First-principles data

formula & space group & method & D(E$_F$) [per eV per atom] \\
\hline
Pt$_{12}$Si$_5$ & I4/m, #87 & r2SCAN & 0.35 \\
PtIrZr$_2$ & Amm2, #38 & r2SCAN & 0.74 \\
EuZrP2 & R-3m & r2SCAN & 0.49 \\
Pt$_4$HfScGe$_2$ & Amm2, #38 & r2SCAN & 0.28 \\
V$_4$GeC$_2$As & P$\bar{6}$m2, #187 & r2SCAN & 0.69 \\
Sr2Pt6SiB & R-3m & r2SCAN & 0.21 \\
RhMo$_2$Nb$_3$ & Cmmm, #65 & r2SCAN & 0.54 \\
BiRh$_7$ & Fm$\bar{3}$m, #225 & r2SCAN & 1.06 \\
Ga$_2$InTi$_9$ & P4/mmm, #123 & r2SCAN & 0.84 \\
AgMg$_2$BaGe & I4mm, #107 & r2SCAN & 0.41 \\
SnIr & P6/mmm, #191 & r2SCAN & 0.26 \\
Ti3RhPd2 & Pmmm & r2SCAN & 0.86 \\
Sc6Pd2In & Immm & r2SCAN & 0.77 \\
MgZr2Ir2 & P4/mbm & r2SCAN & 0.68 \\
RuFeTaTi & F$\bar{4}$3m, #216 & r2SCAN & 0.44 \\
Zn$_4$Au$_3$PdSr$_2$ & P$\bar{4}$m2, #115 & r2SCAN & 0.42 \\
Bi$_2$RhMg$_6$ & P$\bar{6}$2m, #189 & r2SCAN & 0.41 \\
In$_2$Au$_2$Mg$_2$Ca & R$\bar{3}$m, #166 & r2SCAN & 0.36 \\
FeTa$_2$Si$_2$ & C2/m, #12 & r2SCAN & 0.43 \\
FeCo3 & I4/mmm & r2SCAN & 0.58 \\
Sn$_2$Ni$_2$Ce & I4/mmm, #139 & r2SCAN & 0.79 \\
Al$_4$AuSr & Cmcm, #63 & r2SCAN & 0.27 \\
Sn$_3$Cu$_2$Y$_2$ & Cmcm, #63 & r2SCAN & 0.28 \\
A-site-ordered perovskite Mn$_4$Cu$_3$GdO$_{12}$ & - & r2SCAN+U & 0.14 \\